First-principles data

| compound | space group | method | remark | formation energy [eV/atom] |
|---|---|---|---|---|
| TaNb<sub>2</sub> | Cmmm, #65 | r²SCAN-L | doubtful: it includes the strain energy of another functional's geometry | 0.00 |
| Pt2Pd3Si4 | P3m1 | DFT-HSE06 | - | -0.48 |
| Nb2Co3Si | P63/mmc | DFT-HSE06 | - | -0.13 |
| CaLaAlS<sub>4</sub> | P2<sub>1</sub>/m, #11 | vdW-DF-C09 | doubtful: it includes the strain energy of another functional's geometry | -1.99 |